Computed values

Calculations on a Ga dangling bond (backed by three N) with added SH near the interface of SiO2 on the polar faces of GaN (0.7 Å into the GaN from interface 1, the Ga face, (0001), of GaN against SiO2) with r2SCAN meta-GGA (remark: one site in one model; a lower structure may be missing; the passivant also bonds to other atoms; a nearby site is lower; a lower state of another sort isn't counted; its depth differs with its charge; the same calculation in HSE06 missed its lab check) yield a transition level above valence band of GaN (+2/0) of 0.45 eV. Calculations on a V_N–F complex near the Si3N4/polar GaN interface (interface 1 (Si3N4 on Ga-polar GaN(0001)), 3.9 Å into the GaN) with TASK (remark: one site in one model; a metastable level in HSE06; the same calculation in HSE06 missed its lab check) yield a transition level above valence band of GaN (+2/+1) of 2.42 eV and a transition level above valence band of GaN (+1/0) of 2.06 eV.